First-principles data

compound; symmetry; method; result
monoclinic Zr6B2CS3; C2/m; r²SCAN; "CIE 1976 lightness 68; colour parameter a* 0.00; b* coordinate in CIELAB colour space -4; C* 4"
monoclinic YPdAl3; P21/m; r²SCAN; "yttrium electric field gradient (Vzz) 5.62 ×10²¹ V/m²; EFG asymmetry parameter η at the Y site 0.35; palladium electric field gradient (Vzz) 4.24 ×10²¹ V/m²; EFG asymmetry parameter η at the Pd site 0.24; magnitude of e²qQ/h at the Pd site 67.6 MHz; highest nuclear quadrupole resonance frequency of palladium 20.1 MHz"
monoclinic LiBaUSe3; P21/m; r2SCAN+rVV10; "distance between the nearest lithium and selenium atoms 2.53 Å; distance between the nearest uranium and selenium atoms 2.92 Å; distance between the nearest barium and selenium atoms 3.30 Å"
YCoNi2; R-3m; r²SCAN; "average volume of yttrium atoms by Bader partitioning 14.4 Å³; average volume of cobalt atoms by Bader partitioning 13.8 Å³; average volume of nickel atoms by Bader partitioning 14.6 Å³"